Compound; Case; Method; Remark; Result
a-In–Ga–Zn–O with cation ratio In:Ga:Zn = 3:2:1; O atom (bonded to 3 In and 1 Zn at 2.01 to 2.20 Å), defect-free, quenched sample 1; HSE06 on r2SCAN geometries; "such values missed their lab check; a learned potential made the glass"; ¹⁷O NMR quadrupolar coupling parameter C_Q 3.25 MHz
Ga-Zn-O in the amorphous phase (Ga:Zn at. ratio 2:1); "O atom (bonded to 2 Ga and 1 Zn; 2.43 Å from the defect) at an O vacancy holding two H (charge 0; as two H on metals; the missing O was bonded to 3 Ga; nearest metals Ga at 1.6 Å, Ga at 2.2 Å, Ga at 3.1 Å, Zn at 3.2 Å and Ga at 3.3 Å)"; DFT-r2SCAN; "such values missed their lab check; a learned potential made the glass; the sign means little, as η is near 1"; "¹⁷O NMR quadrupolar coupling parameter C_Q -3.48 MHz; EFG asymmetry parameter η 0.98"
a-InGaZnO₄ obtained at a quenching rate of 3 K ps⁻¹; "O atom (bonded to 3 In and 1 Zn; 3.05 Å from the defect) at an O vacancy holding one H (charge -1; as H on metal; the missing O was bonded to 2 In and 1 Zn; nearest metals In at 1.8 Å, In at 1.8 Å, Zn at 2.0 Å, Ga at 3.0 Å and Ga at 3.4 Å)"; LAK on r2SCAN geometries; "such values missed their lab check; a learned potential made the glass; metals trap two of the electrons, and in HSE06 such forms are almost never as stable as charge +1"; ¹⁷O NMR quadrupolar coupling parameter C_Q -2.07 MHz
In-Zn-O in the amorphous phase (In:Zn at. ratio 1:3); O atom (bonded to 4 In at 2.18 to 2.25 Å), defect-free, quenched sample 3; DFT-r2SCAN; "such values missed their lab check; a learned potential made the glass"; "¹⁷O NMR quadrupolar coupling parameter C_Q -2.14 MHz; EFG asymmetry parameter η 0.37"
Ga-Zn-O in the amorphous phase (Ga:Zn at. ratio 5:1); "O atom (bonded to 2 Ga and 1 Zn; 2.57 Å from the defect) at an O vacancy holding two H (charge +2; as one H on metal and a hydroxyl; the missing O was bonded to 3 Ga; nearest metals Ga at 1.8 Å, Ga at 1.9 Å, Ga at 2.2 Å, Ga at 3.4 Å and Ga at 3.7 Å)"; DFT-r2SCAN; "such values missed their lab check; a learned potential made the glass"; "¹⁷O NMR quadrupolar coupling parameter C_Q 4.61 MHz; EFG asymmetry parameter η 0.36"
a-In–Ga–Zn–O with cation ratio In:Ga:Zn = 10:1:1; O atom (bonded to 3 In and 1 Ga at 1.99 to 2.58 Å), defect-free, quenched sample 3; HSE06 on r2SCAN geometries; "such values missed their lab check; a learned potential made the glass"; ¹⁷O NMR quadrupolar coupling parameter C_Q 2.57 MHz
a-In–Ga–Zn–O with cation ratio In:Ga:Zn = 1:1:2; "O atom (bonded to 1 In, 1 Ga and 1 Zn; 2.84 Å from the defect) at interstitial H (charge -1; as a hydroxyl; nearest metals Zn at 2.3 Å, Zn at 2.3 Å, Ga at 2.5 Å, Ga at 2.8 Å and In at 3.0 Å)"; LAK on r2SCAN geometries; "such values missed their lab check; a learned potential made the glass; metals trap two of the electrons, and in HSE06 such forms are almost never as stable as charge +1"; ¹⁷O NMR quadrupolar coupling parameter C_Q 4.38 MHz
a-In–Ga–Zn–O with cation ratio In:Ga:Zn = 1:1:4; "O atom (bonded to 1 In and 3 Zn; 3.93 Å from the defect) at an O vacancy holding two H (charge 0; as two H on metals; the missing O was bonded to 2 Ga and 1 Zn; nearest metals Zn at 1.9 Å, Ga at 1.9 Å, Ga at 2.1 Å, Ga at 3.0 Å and Ga at 3.1 Å)"; DFT-r2SCAN; "such values missed their lab check; a learned potential made the glass; includes a lasting rearrangement of the glass"; "¹⁷O NMR quadrupolar coupling parameter C_Q 3.12 MHz; EFG asymmetry parameter η 0.32"
Ga₂O₃ in the amorphous phase; "O atom (bonded to 3 Ga; 3.75 Å from the defect) at interstitial H (charge -1; as a hydroxyl; nearest metals Ga at 2.0 Å, Ga at 2.5 Å, Ga at 2.5 Å, Ga at 3.1 Å and Ga at 3.7 Å)"; LAK on r2SCAN geometries; "such values missed their lab check; a learned potential made the glass; metals trap two of the electrons, and in HSE06 such forms are almost never as stable as charge +1"; ¹⁷O NMR quadrupolar coupling parameter C_Q 5.69 MHz
In₂O₃ in the amorphous phase; "O atom (neighbours In at 2.13 Å (which has 5 O), In at 2.15 Å (6 O), In at 2.51 Å (6 O), In at 2.54 Å (6 O); 1.97 Å from the defect) at an O vacancy (charge +2; the missing O was bonded to 4 In; nearest metals In at 2.0 Å, In at 2.4 Å, In at 2.5 Å, In at 2.7 Å and In at 3.2 Å)"; DFT-r2SCAN; "such values missed their lab check; a learned potential made the glass; includes a lasting rearrangement of the glass"; "¹⁷O NMR quadrupolar coupling parameter C_Q -1.47 MHz; EFG asymmetry parameter η 0.89"
In-Zn-O in the amorphous phase (In:Zn at. ratio 5:1); "O atom (bonded to 3 In and 1 Zn; 3.86 Å from the defect) at an O vacancy holding one H (charge +1; as H on metal; the missing O was bonded to 4 In and 1 Zn; nearest metals Zn at 1.9 Å, In at 2.4 Å, In at 2.6 Å, In at 2.8 Å and In at 2.8 Å)"; LAK on r2SCAN geometries; "such values missed their lab check; a learned potential made the glass"; ¹⁷O NMR quadrupolar coupling parameter C_Q -1.78 MHz
In-Zn-O in the amorphous phase (In:Zn at. ratio 1:1); "O atom (bonded to 3 In and 1 Zn; 3.52 Å from the defect) at an O vacancy (charge +2; the missing O was bonded to 4 In; nearest metals In at 2.1 Å, In at 2.3 Å, In at 2.3 Å, In at 2.6 Å and Zn at 3.0 Å)"; HSE06 on r2SCAN geometries; "such values missed their lab check; a learned potential made the glass"; ¹⁷O NMR quadrupolar coupling parameter C_Q -2.66 MHz